Calculations on In$_{4}$GaAsSb$_{4}$ in I$\bar{4}$m2 with PBEsol yield a minimum optical phonon frequency ω$_{min}$ at the Γ point (imaginary modes negative) of 32.95 cm⁻¹. Calculations on Pd$_{2}$AgSn$_{8}$ in C2/m with PET-OMAD-S (machine-learned potential) yield a minimum optical phonon frequency ω$_{min}$ at the Γ point (imaginary modes negative) of 17.72 cm⁻¹. With PET-OMat-S (machine-learned potential), we obtain for hafnium diantimonide in I4/mcm a minimum optical phonon frequency ω$_{min}$ at the Γ point (imaginary modes negative) of 41.01 cm⁻¹. With MACE-MPA-0 (machine-learned potential), we obtain for TiCrIrZn in F$\bar{4}$3m a minimum optical phonon frequency ω$_{min}$ at the Γ point (imaginary modes negative) of 164.6 cm⁻¹. Calculations on Ti2CrRh in P4/mmm with LDA yield a minimum optical phonon frequency ω$_{min}$ at the Γ point (imaginary modes negative) of 164.6 cm⁻¹. Calculations on VCo$_{4}$Ga$_{3}$ in I4/mmm with MACE-MPA-0 (machine-learned potential) yield a minimum optical phonon frequency ω$_{min}$ at the Γ point (imaginary modes negative) of 141.5 cm⁻¹. With EAM (force field), we obtain for Co$_{2}$Ag$_{2}$Cu in C2/m a minimum optical phonon frequency ω$_{min}$ at the Γ point (imaginary modes negative) of 97.41 cm⁻¹. With PBEsol, we obtain for Pt2NiAg in P4/mmm a minimum optical phonon frequency ω$_{min}$ at the Γ point (imaginary modes negative) of 78.84 cm⁻¹. Calculations on Y$_{2}$Cu$_{2}$Ga in Cmmm with SevenNet-l3i5 (machine-learned potential) yield a minimum optical phonon frequency ω$_{min}$ at the Γ point (imaginary modes negative) of 84.99 cm⁻¹. With PET-OMat-S (machine-learned potential), we obtain for Be$_{6}$NiZn in R$\bar{3}$m a minimum optical phonon frequency ω$_{min}$ at the Γ point (imaginary modes negative) of 103.9 cm⁻¹. Calculations on Ti$_{5}$TaIn$_{4}$ in P4/mmm with PET-OMat-S (machine-learned potential) yield a minimum optical phonon frequency ω$_{min}$ at the Γ point (imaginary modes negative) of 44.29 cm⁻¹. Calculations on Bi$_{3}$TeSe$_{3}$ in P2$_{1}$/m with MACE-MPA-0 (machine-learned potential) (remark: doubtful: it relaxed to a cell whose proportions differ from the given one's by over 8%) yield a minimum optical phonon frequency ω$_{min}$ at the Γ point (imaginary modes negative) of 20.12 cm⁻¹.